Computed values

Within r2SCAN+rVV10, one HF molecule in GeSe₂ with an amorphous structure (at one cell's bottleneck, in a ring of 13 Ge and 13 Se atoms, centred 2.9 Å from the nearest atom of the undisturbed glass, closest contact H to Se 2.40 Å) (remark: not checked against measurements; a learned potential made the glass) is found to have a permeation barrier (highest point on the lowest-barrier path through the glass, relative to the free gas) of -0.19 eV, an overall diffusion barrier along the optimal minimum-energy path (MEP) through the glass, referenced to the lowest-energy site of 0.43 eV and a change in the permeation barrier due to zero-point motion of 0.02 eV.

One Ar atom in HfAl₂O₅ with an amorphous structure (at one cell's bottleneck, in a ring of 4 Al, 1 Hf and 5 O atoms, centred 1.84 Å from the nearest atom of the undisturbed glass, closest contact Ar to O 2.38 Å) was studied in r2SCAN on r2SCAN+rVV10 geometries (remark: not checked against measurements; a learned potential made the glass), where its permeation barrier (highest point on the lowest-barrier path through the glass, relative to the free gas) equals 5.00 eV.

One He atom in La₂Si₂O₇ with an amorphous structure (at one cell's bottleneck, in a ring of 2 La, 2 Si and 4 O atoms, centred 1.91 Å from the nearest atom of the undisturbed glass, closest contact He to O 2.24 Å) was studied in r2SCAN+rVV10 (remark: not checked against measurements; a learned potential made the glass), where its permeation barrier (highest point on the lowest-barrier path through the glass, relative to the free gas) equals 0.97 eV, its overall diffusion barrier along the optimal minimum-energy path (MEP) through the glass, referenced to the lowest-energy site equals 0.92 eV and its change in the permeation barrier due to zero-point motion equals 0.07 eV.

Within PBE0-D3(BJ) on r2SCAN+rVV10 geometries, one Ne atom in amorphous MgAl2O4 (remark: not checked against measurements; a learned potential made the glass) is found to have a median permeation barrier over 5 cells (highest point on the lowest-barrier path through the glass, relative to the free gas) of 2.55 eV and an overall diffusion barrier along the optimal minimum-energy path (MEP) through the glass, referenced to the lowest-energy site (5-cell median) of 2.12 eV.